Computed values

* hydroxylated α-Al₂O₃(0001) with 15.3 bridging OH/nm², reaction O-H* + HfI4 → O-HfI3* + HI (first ligand exchange), 1.37 nm² simulation cell: r²SCAN+rVV10 (remark: not checked against measurements; a more strongly bound state lies off this path) reactant adsorption energy (negative if bound) -2.25 eV
* cubic boron arsenide, substitutional zinc impurity at the boron site, charge state -1: PBEsol Zn–As distance to the 4 nearest As neighbors 2.26 Å, harmonic zinc–arsenic stretch constant for the 4 closest arsenic atoms 10.7 eV/Å²
* gas-phase oxygen atom transfer reaction MoO₃ + CO → MoO₂ + CO₂: PBE0-D3(BJ)//ωB97X-D3(BJ) (remark: the same calculation in ωB97M-V missed its lab check on activation energies) enthalpic barrier at 298 K from infinitely separated reactants along the triplet reaction path 132.8 kJ mol⁻¹
* t-HfO₂ (space group P42/nmc) co-doped with 12.5% Al and 6.25% Ti on cation sites plus 3.12% compensating V_O per O site, zero stress, one Hf₂₆Al₄Ti₂O₆₂ special quasirandom structure (SQS): PBEsol (remark: not checked against measurements; the tetragonal cell is distorted, and is tetragonal only on average) theoretical bandgap (counting any defect levels) 3.03 eV
* L10 PdZn: optB88-vdW//rev-vdW-DF2 (remark: not checked against measurements; counts from a falsely ferromagnetic state of an element) E_form -0.56 eV/atom
* COOH adsorbed on Ru/Si-terminated CsCl-type RuSi(110): r²SCAN+rVV10//rev-vdW-DF2 (remark: the same calculation in rev-vdW-DF2 missed its lab check) formation energy E_f with respect to gaseous H₂O, CH₄ and H₂ 1.72 eV
* CH3CCH adsorbed on Rh(111): rev-vdW-DF2 ΔZPVE on adsorption 0.04 eV, net QTAIM charge on the adsorbate -0.24 e, work function change upon adsorption at one adsorbate per 1.01 nm² -0.57 eV, highest harmonic vibrational frequency of the adsorbate 2993 cm-1
* amorphous SiO₂ with a surface OH density of 4.1 nm⁻², O atom (bonded to Mo) of intact adsorbed MoOCl4, surface coverage 0.69 nm⁻²: r²SCAN on r²SCAN+rVV10 geometries (remark: one small patch, and a learned potential made the glass; the surface is metastable, as it has a lower form) ground-state Bader charge of O -0.65 e, atoms-in-molecules (AIM) charge on O with the core vacancy present and its charge counted -0.45 e, adsorbate's uptake of Bader electrons in response to core ionisation (overstates the charge transfer) 0.11